DFT results

HSE06 + spin-orbit coupling predicts that holes in triclinic Mg(H2PO4)2·4H2O (space group P-1, no. 2) (remark: The holes are so heavy that they may hop rather than move in bands, which the calculation assumes) has a maximum PF/τ at 300 K of 3.1 ×10¹⁰ W/(m K² s), a maximum PF/τ at 600 K of 2.7 ×10¹⁰ W/(m K² s) and a maximum PF/τ at 900 K of 3.0 ×10¹⁰ W/(m K² s).
HSE06 + spin-orbit coupling predicts that electrons in tetragonal Ca2Ge7O16 (space group P-4b2, no. 117) has a maximum PF/τ at 300 K of 2.6 ×10¹⁰ W/(m K² s), a maximum PF/τ at 600 K of 7.2 ×10¹⁰ W/(m K² s) and a maximum PF/τ at 900 K of 13 ×10¹⁰ W/(m K² s).
r2SCAN + spin-orbit coupling predicts that holes in Nb2S9 (space group P-1) (remark: The undoped crystal's own electrons and holes change the coefficient by 10 μV/K or more up to 10¹⁸ per cm³ at 900 K, and the second set's often at heavier doping and lower temperature too. Those values hang on the gap, and on giving electrons and holes the same relaxation time. r2SCAN usually makes a gap too narrow. HSE06 gives these bands a gap of 2.04 eV) has a maximum PF/τ at 300 K of 4.5 ×10¹⁰ W/(m K² s), a maximum PF/τ at 600 K of 4.3 ×10¹⁰ W/(m K² s) and a maximum PF/τ at 900 K of 4.3 ×10¹⁰ W/(m K² s).
r2SCAN + spin-orbit coupling predicts that holes in tetragonal Zn2TeSe (space group I-42d, no. 122) has a maximum PF/τ at 300 K of 6.2 ×10¹⁰ W/(m K² s), a maximum PF/τ at 600 K of 19 ×10¹⁰ W/(m K² s) and a maximum PF/τ at 900 K of 37 ×10¹⁰ W/(m K² s).
HSE06 + spin-orbit coupling gives holes in tetragonal indium(II) telluride (space group I4/mcm, no. 140) a maximum PF/τ at 300 K of 3.6 ×10¹⁰ W/(m K² s), a maximum PF/τ at 600 K of 7.9 ×10¹⁰ W/(m K² s) and a maximum PF/τ at 900 K of 12 ×10¹⁰ W/(m K² s).
HSE06 + spin-orbit coupling gives holes in monoclinic Sr2CaSnSe4 (space group P2/m, no. 10) a (PF/τ)_max (300 K, abs(S) ≥ 100 μV/K) of 7.0 ×10¹⁰ W/(m K² s).
r2SCAN + spin-orbit coupling predicts that holes in monoclinic molybdic anhydride (space group Pc, no. 7) has a maximum PF/τ at 300 K of 8.3 ×10¹⁰ W/(m K² s), a maximum PF/τ at 600 K of 16 ×10¹⁰ W/(m K² s) and a maximum PF/τ at 900 K of 23 ×10¹⁰ W/(m K² s).
r2SCAN + spin-orbit coupling predicts that holes in tetragonal plumbous oxide has a maximum PF/τ at 300 K of 9.9 ×10¹⁰ W/(m K² s), a maximum PF/τ at 600 K of 23 ×10¹⁰ W/(m K² s) and a maximum PF/τ at 900 K of 37 ×10¹⁰ W/(m K² s).